At the r2SCAN meta-GGA level, magnesium antimonate (space group P4₂/mnm) shows a density of 5.99 g/cm³, an energy above competing phases of -139 meV/atom and a cohesive energy of 4.60 eV/atom. Measurements on MgSb2O6 (P42/mnm) find a density of 5.99 g/cm³ (byströmite, calculated from X-ray cell). According to r2SCAN (on a learned potential's structures, which DFT didn't relax again where its forces were small, with any size correction from that potential's own relaxations), Ba2Sn3O8 (space group C2/m) has a migration barrier for O by vacancies along the easiest path of 0.68 eV. At the RPBE level, Al₃AuNb₂(202̄1) surface (space group P6₃/mmc) (remark: on (20−21), next to Nb) shows a barrier to splitting adsorbed H2 in RPBE of 0.00 eV, a transition-state energy for splitting H2 in RPBE of -0.36 eV and an energy of H2's fragments side by side in RPBE of -0.74 eV. At the r2SCAN+rVV10, without spin-orbit coupling, over all directions level, MgN₂Ti (space group R3̄m) shows an electron effective mass of 0.48 m_e. At the r2SCAN meta-GGA level, the (110) surface of FeGa4 (space group Im-3m) shows a work function of 4.19 eV. At the r2SCAN meta-GGA level, AsCuGeSe(110) surface (space group Pmn2₁) shows a surface energy of 0.41 J/m2. At the r2SCAN meta-GGA level, cubic dimanganese trioxide shows a density of 5.02 g/cm³, a cohesive energy of 5.07 eV/atom and a states at Fermi level of 0.36 per eV per atom. As measured, it has a density of 4.81 g/cm³ (cubic, specific gravity) and a cohesive energy of 2267.9 kJ/mol (enthalpy of atomisation at 298 K). According to r2SCAN (on a learned potential's structures, which DFT didn't relax again where its forces were small, with any size correction from that potential's own relaxations), wolframite InTaO4 (space group P2/c) has a migration barrier for O by vacancies in all three directions of 1.66 eV. At the r2SCAN+rVV10 level, CsZnI3 (space group Cmc21) shows a volume of 42.0 Å³/atom. At the r2SCAN+U level, NiMnF6 (space group R-3) shows a bulk modulus of 40 GPa. At the r2SCAN meta-GGA level, CuHf₄Ru(103) surface (space group P4/mmm) shows a work function of 4.21 eV. At the r2SCAN meta-GGA level, GePd₅Zr (space group P4/mmm) shows a magnetic moment of 0.00 μB/atom. According to r2SCAN0, Ag₈Bi₇F₃₂Ti (space group I4/mmm) has a volume of 14.7 Å³/atom. At the HSE06 hybrid DFT level, Al₁₀O₁₉Si₂ (space group Cmc2₁) shows a magnetic moment of 0.00 μB/atom. According to r2SCAN meta-GGA, AuHfNi(101) surface (space group Pnma) (non-spin-polarized) has a surface energy of 1.72 J/m2. According to r2SCAN+U, K₃O₈V₃ (space group P3̄m1) has a volume of 14.5 Å³/atom. According to r2SCAN meta-GGA, thorium sesquisulfide (space group Pnma) has a density of 7.92 g/cm³, an energy above competing phases of 0 meV/atom, a cohesive energy of 6.38 eV/atom and a states at Fermi level of 0.43 per eV per atom. In the lab, it shows a density of 7.87 g/cm³ (given as specific gravity). According to HSE06 hybrid DFT, AlCa₂FO₉Si₂Sn (space group P1) has a calculated band gap of 5.72 eV. According to HSE06 hybrid DFT, AgAlCdTe₃ (space group C222₁) has a calculated band gap of 1.87 eV. At the r2SCAN meta-GGA level, BeCa₂P₂(011) surface (space group Cmc2₁) (remark: may be polar) shows a surface energy of 0.92 J/m2. At the r2SCAN meta-GGA level, Ni₉SbSr₂(001) surface (space group Cmmm) shows a surface energy of 1.38 J/m2. According to r2SCAN meta-GGA, germanium ditelluride(100) surface (space group I4̄2d) (remark: on (100), next to Ge and Te) has a barrier to splitting gaseous H2 in r2SCAN of 1.166 eV. According to r2SCAN+rVV10, OSc₄Zr(201) surface (space group C2/c) has a surface energy of 1.66 J/m2. According to r2SCAN+rVV10, tribarium silicate (space group I4/mcm) has a bulk modulus of 88 GPa. At the derived from HSE06, and from the study of self-trapping (r2SCAN, with the carrier's self-interaction removed), with any spin-orbit correction level, alpha-Al2O3 (space group R-3c) shows a calculated band gap, with any spin-orbit shift, less the depth of the self-trapped hole's level of 5.73 eV. At the r2SCAN meta-GGA level, MgSSeZn (space group P3m1) shows a magnetic moment of 0.00 μB/atom. According to r2SCAN+rVV10, lutetium scandate (space group Ibca) has a volume of 12.8 Å³/atom. According to r2SCAN meta-GGA, strontium orthogermanate (space group I4/mmm) has a volume of 13.0 Å³/atom. According to r2SCAN meta-GGA, Sc4TiN5 (space group Immm) (remark: 100% if the elements aren't told apart) has a share of the equilibrium shape on its main form of face of 67 %. According to r2SCAN meta-GGA, B₄Ir₅Th₂(010) surface (space group Fmmm) (remark: on the Th2Ir side of (010), next to Ir and Th) has a barrier to splitting adsorbed N2 in r2SCAN of 0.95 eV and an energy of N2's fragments side by side in r2SCAN of -2.23 eV. At the r2SCAN meta-GGA level, Ge₂InY₂(130) surface (space group Cmmm) shows a surface energy of 0.81 J/m2. At the r2SCAN meta-GGA level, Bi₁₂GeO₂₀ (space group I23) shows a formation energy of -1.36 eV/atom.